Computed values

Formula, Symmetry, System, Functional, Remark, Result, experiment
SnS2, -, "isolated sheet, +1.5% in-plane biaxial strain", PW91, -, E_vac − E_CBM 5.40 eV, -
InScY2N4, #119, -, PET-MAD-S 1.6+D3(BJ) (machine-learned potential), -, lowest optical phonon frequency at Γ (imaginary shown as negative) 115.6 1/cm, -
Hf3NbO8, #10, uniaxial [010] strain of +1%, r2SCAN, -, volume per atom 12.3 Å³ per atom, -
Sc3InN4, Pmmm, -, PET-MAD-S 1.6 (machine-learned potential), -, compression modulus 193 GPa, -
ZnCd2Te3, #119, biaxially strained by -3% in the (001) plane, PBE, -, theoretical bandgap 0.69 eV, -
ordered W0.5Mo0.5O3, #99, "under biaxial strain of -1.5% in the (001) plane, other dimensions fixed", PBE, without LO-TO splitting, top zone-centre optical mode 1039 1/cm, -
Al3Zr3C5, #194, biaxially strained by -3.6% in the (11-20) plane, PBEsol, -, mean density of states in a window of roughly ±0.4 eV centred on EF 0.098 states/eV per atom; E_strained − E_unstrained 45.95 meV per atom; average in-plane stress (σxx + σyy)/2 (tensile > 0) -17.71 GPa, -
CdPb5Te6, #12, uniaxial [100] strain of -1%, GLLB-SC, -, theoretical minimum direct energy gap 1.298 eV, -
CoNaCl3, #63, biaxially strained by +0.8% in the (001) plane, PBEsol, -, magnetic moment per atom 0.60 μB/atom, -
TiO2(B), C2/m, -1.5% uniaxial strain along [010], GFN1-xTB (tight binding), doubtful, electron band mass 2.41 mₑ, "unstrained TiO2 (anatase, I41/amd): electron mass 1 m_e (approximate)"
AlInCd2O5, #194, -, optB86b-vdW, -, theoretical minimum direct energy gap 0.554 eV, -
Li2Mg, #227, biaxially strained by +1% in the (001) plane, LDA, -, lowest optical phonon frequency at Γ (imaginary shown as negative) 76.60 1/cm, -
KTi2CP, P4mm, -, PBEsol, -, modulus of rigidity (Hill average) 15.23 GPa; modulus of elasticity (Hill average) 41.57 GPa; C11 134.2 GPa; C12 72.38 GPa; C13 16.11 GPa; C33 55.29 GPa, -
BiSbSe2Te, R3m, -0.75% biaxial strain in the (0001) plane, PBE+D3(BJ), -, strain component in the direction normal to (0001) 0.823 %, -
MnMgTe2, #156, lattice parameters set to MgZnTe2 values, PBEsol, -, lowest optical phonon frequency at Γ (imaginary shown as negative) 27.86 1/cm, -
vacancy-ordered double perovskite SnRb2Cl6, -, uniaxial [110] strain of +1.5%, PBEsol, -, electron band mass 0.49 mₑ, -